formula  symmetry  functional  result
Hf6AlP2  P-62m  r2SCAN  CIELAB lightness 81; a* -4; CIELAB yellow-blue coordinate b* 12; CIELAB chroma 12
Te  Pm3̄m, #221  r2SCAN+rVV10  Re(ε) at 633 nm -32; imaginary part of the dielectric constant at a wavelength of 633 nm 2.3
B₄BaNi₆  P3̄m1, #164  r2SCAN  ω_p 3.14 eV; root-mean-square Fermi velocity 3.07 ×10⁵ m/s; bulk resistivity × electron mean free path 15.9 ×10⁻¹⁶ Ω m²; lowest plasma frequency ω_p 3.07 eV; maximum plasma frequency 3.27 eV; ρλ product along the best axis 15.0 ×10⁻¹⁶ Ω m²
MnScZr₂  I4/mmm, #139  r2SCAN  bulk resistivity times mean free path along the axis where the product is largest 28.9 ×10⁻¹⁶ Ω m²
Hf₂NiSi₂  C2/m, #12  r2SCAN  computed bandgap 0.0 eV
C₂₈H₂₆CuN₄O₁₀  P1̄, #2  r2SCAN+rVV10 shifted to the HSE06 gap  long-wavelength refractive index 1.69; optical permittivity ε_opt 2.86; RI at 589 nm 1.72; double refraction at long wavelengths 0.232; birefringence value (Δn) at λ = 589 nm 0.256; reciprocal dispersive power 32
Na2ZnGe  Cmcm  r2SCAN  ω_p 0.73 eV; root-mean-square Fermi velocity 2.81 ×10⁵ m/s; bulk resistivity × electron mean free path 273 ×10⁻¹⁶ Ω m²; lowest plasma frequency ω_p 0.43 eV; maximum plasma frequency 0.94 eV; ρλ product along the best axis 172 ×10⁻¹⁶ Ω m²
As₃AuCa₂Zn₂  P6₃/mmc, #194  r2SCAN  ε″ (interband, 0.5 eV) 9.1; ε″ (interband, 0.75 eV) 5.0; ε″ (interband, 1 eV) 3.2; ε″ (interband, 1.25 eV) 2.8; ε″ (interband, 1.5 eV) 2.6; ε″ (interband, 2 eV) 3.1
Ce₂O₁₀U₃  P1̄, #2  HSE06  computed direct band gap 0.28 eV
Rb₂Se₆Y₂Zr  C2/m, #12  r2SCAN+rVV10  conduction-band effective mass 0.77 m₀
Cu₂MgNd₂  P4/mbm, #127  r2SCAN  average Bader charge of Nd 1.20 e; average Bader charge of Mg 0.74 e; average Bader charge of Cu -1.57 e
Cl₁₀Nb₂OTe₄  P1̄, #2  r2SCAN+rVV10  valence-band hole effective mass at an angle of 5° to c 1.4 m₀; hole eff. mass (18° from [11̄0]) 4.0 m₀; hole eff. mass (13° from [110]) 12 m₀
CaLaCu2  Fm-3m  r2SCAN  mean atomic volume 23 Å³/atom
BiRb₄S₈Sm₃  R3̄m, #166  r2SCAN+rVV10  basal-plane hole effective mass 1.1 m₀; hole effective mass along c 9.7 m₀
Zr2ZnSi  P21/m  r2SCAN  bulk resistivity times mean free path along the axis where the product is largest 38.4 ×10⁻¹⁶ Ω m²
Cd₃Cl₈Sn  R3̄m, #166  r2SCAN + SOC  energy separation of the spin-split valence bands 0.00 meV; spin-splitting coefficient α_VB 0.00 eV Å; conduction band spin-splitting energy 0.00 meV; CB spin-splitting coefficient α 0.00 eV Å